Simulation summary

Formula, Space group, Method, Bulk modulus B0 [GPa]
MgCdZn2O4, R3m, MACE-MPA-0+D3(BJ) (machine-learned potential), 117
TaNbTiN3, P-62m, PET-OMat-S (machine-learned potential), 265